Computed values

the breaking of the In-N bond in a cluster model of InN, In(OH)₂(H₂O)-NHIn(OH)₂(H₂O), on reaction with HF in the aqueous phase (3 extra explicit H2O, [etchant] = 1 M, incoming ligand coordinates to the metal first) was studied in LC-ωPBE-D3(BJ)/SMD//B3LYP-D4 (remark: this method missed its lab check; the metal has fewer neighbors than in many solids, so may react far more easily than its film; the metal may hold too few waters; ωB97M-V's barriers on metals are below measured ones; forms with a further bridge, which can be much lower, were left out), where its Gibbs energy barrier at 25 °C (largest rise from the reactants or any minimum reached first) equals 58.8 kJ/mol and its log10 of the Eyring rate per bond in s⁻¹ (25 °C, 1 mol/L of etchant) equals 2.5.
the aqueous Sn(OH)-OSnOH + HF + H₃O⁺ reaction (Sn–O cleavage, SnO cluster model) (with 3 extra waters treated explicitly, 1 mol L⁻¹ preassembled etchant, metal first coordinates the incoming group) was studied in ωB97M-V/SMD//B3LYP-D4 (remark: this method missed its lab check; rough, as its top isn't a saddle; the metal has fewer neighbors than in many solids, so may react far more easily than its film; the metal may hold too few waters; ωB97M-V's barriers on metals are below measured ones; forms with a further bridge, which can be much lower, were left out), where its Gibbs energy barrier at 25 °C (largest rise from the reactants or any minimum reached first) equals 37.3 kJ/mol and its log10 of the Eyring rate per bond in s⁻¹ (25 °C, 1 mol/L of preassociated etchant) equals 6.3.
the aqueous cleavage of the Ge-Si bond of Ge(OH)-Si at a corner of a ten-atom cage cut from silicon and capped with H, as on a (111) face, with Si elsewhere (a cluster model of SiGe) by HF (3 further explicit waters, etchant at 1 mol/L, a second alternative to the lowest path found, direct path with no adduct) was studied in LC-ωPBE-D3(BJ)/SMD//B3LYP-D4 (remark: this method missed its lab check; rough, as a constrained structure stands in for a saddle; ωB97M-V's barriers for Ge and SiGe are far above those from measured etch rates), where its Gibbs energy barrier at 25 °C (largest rise from the reactants or any minimum reached first) equals 175.2 kJ/mol.
Within r2SCAN-D4/SMD//B3LYP-D4, Si nitride Si-N bond cleavage by OH⁻ (Si(NH₂)₂(OH)-NHSiH₃ cluster, aqueous phase) (2 additional explicit H₂O, etchant at 1 mol L⁻¹, alternative pathway (associative) rather than the lowest found) (remark: this method missed its lab check; ωB97M-V's Si-N barriers are far below those from measured etch rates) is found to have a Gibbs energy barrier at 25 °C (largest rise from the reactants or any minimum reached first) of 61.4 kJ/mol.
the aqueous cleavage of the Si-O bond of Si(OH)3-OPO(OH)2 (a cluster model of phosphosilicate glass) by OH⁻ with N(CH3)4⁺ (with 3 extra waters treated explicitly, 1 mol L⁻¹ preassembled etchant, via an associative path other than the lowest path identified) was studied in r2SCAN-D4/SMD//B3LYP-D4 (remark: this method missed its lab check), where its Gibbs energy barrier at 25 °C (largest rise from the reactants or any minimum reached first) equals 52.1 kJ/mol.
aqueous H₂O₂ oxidation of Si–H in Si(SiH₃)₂F-H with F⁻ present, a cluster model of Si (stepwise oxidation mechanism, with 3 additional explicit waters, etchant as a preformed complex at 1 M) was studied in ωB97M-V/C-PCM//B3LYP-D4 (remark: this method missed its lab check), where its Gibbs energy barrier at 25 °C (largest rise from the reactants or any minimum reached first, even off the path) equals 78.7 kJ/mol and its log10 of the Eyring rate per bond in s⁻¹ (25 °C, 1 mol/L of preassociated etchant) equals -1.0.